Calculated properties

Formula	Space group	System	Functional	Remark	Highest zone-center phonon frequency [cm⁻¹]
CaBi2ZrO6	R3	at 3 GPa	r²SCAN	without LO-TO splitting	659
PbCd5Se6	R3, No. 146	-	GGA-PBEsol	without LO-TO splitting	191